DFT results

GeBiTe2 (C2/m) | PBE (remark: doubtful) | energy of formation -0.04 eV/atom
orthorhombic AgF2 | SevenNet-l3i5 (machine-learned potential) (remark: doubtful: it includes the strain energy of another functional's geometry) | energy of formation -1.17 eV/atom; vs observed: formation enthalpy -360 kJ/mol, or -1.244 eV/atom (298 K)
Cu2ScGaO4 (Imm2) | PBEsol | energy of formation -1.87 eV/atom
Nb3VO8 (C222) | PBEsol | energy of formation -2.60 eV/atom
MgZrH6 (R-3m) | r2SCAN (remark: doubtful: it includes the strain energy of another functional's geometry) | energy of formation -0.21 eV/atom
BiIn3Se2Te4 (R3m) | rev-vdW-DF2 | energy of formation -0.30 eV/atom
GeSi5C6 (P3m1) | PET-OMAD-S (machine-learned potential) | energy of formation -0.15 eV/atom
CrTe2 (Pa-3), spins ferromagnetic | LAK (remark: doubtful) | energy of formation -0.22 eV/atom